Simulation summary

DFT (PBE) gives Mn3ZnN in Pm-3m a maximum on-site magnetic moment of 2.22 Bohr magnetons, a saturation magnetic polarisation J_s of 0.00 T, a magnitude of the spin polarisation P at the Fermi energy of 0.0 % and a min(E_non-FM) − E_FM of -48 meV per magnetic atom. Experimentally, it has an ordered moment of 0.617 μB (cubic, for Mn, 4.2 K, Mn I site). r2SCAN meta-GGA predicts that Co8H in Fm-3m, no. 225 has a maximum on-site magnetic moment of 2.05 Bohr magnetons, a saturation magnetic polarisation J_s of 1.90 T, a magnitude of the spin polarisation P at the Fermi energy of 67 % and a min(E_non-FM) − E_FM of 108 meV per magnetic atom.